Computed values

Compound, Symmetry, Case, Method, Remark, Result, lab value
InS, P63/mmc, initially P63/mmc, r²SCAN+rVV10, doubtful: it includes the strain energy of another functional's geometry, formation energy per atom -0.74 eV per atom, "InS (Pnnm): formation enthalpy = -33.6 kcal/mol, or -0.729 eV/atom (298 K, combustion calorimetry)"
AlP, P63mc, using the AlAs cell parameters, MACE-MPA-0 (machine-learned potential), without LO-TO splitting, highest optical phonon frequency at Γ 344 cm⁻¹, -
CoNi2GeSi2, Pm, +3% isotropic strain within the (001) plane, LAK, -, mean atomic volume 12.3 Å³ per atom, -
PbSi, P3m1, -, PBE, -, mean atomic volume 26.7 Å³ per atom, -
Mg3Zn3Al4N8, C2, -1.5% uniaxial strain parallel to [010], PBEsol, -, electron band mass 0.23 m0, -
Ge3Si3N8, Imm2, -2.25% isotropic strain within the (001) plane, PBE0@PBE, -, computed direct band gap 4.155 eV, -
Cu, Fm-3m, -, LDA, -, density of states N(E) averaged over approximately EF ± 0.2 eV 0.295 states/eV per atom; average vF 11.02 10⁵ m/s, -
Hf5Ni9Si4P3, P-6, -, PBE, -, mean atomic volume 13.5 Å³ per atom, -
cubic SrTiO3, Pm-3m, -1.5% uniaxial strain parallel to [111], LDA, -, static εr 433.6, "unstrained SrTiO3 (Pm-3m): static permittivity = 310 (300 K, at 10-1000 GHz)"
GeTi2O6, C2, -, PBE, -, incompressibility 12 GPa, -
Ge4SSe2Te, Pm, "+2% (001) biaxial strain, out-of-plane dimension fixed", HSE06@PBE, -, computed electronic band gap 1.27 eV, -
Li2NbBiO6, R3, -, mBJ, -, computed direct band gap 2.546 eV, -